formula & symmetry & theory & remark & excess enthalpy over a mechanical mixture of F4̄3m MgSe and F4̄3m HgSe [meV per atom] \\
\hline
MgHgSe₂ & P4̄m2 & DFT (LDA) & doubtful: it includes the strain energy of another functional's geometry & 12.83 \\
Mg3HgSe4 & P-43m & vdW-DF-C09 & doubtful: it includes the strain energy of another functional's geometry & 3.343 \\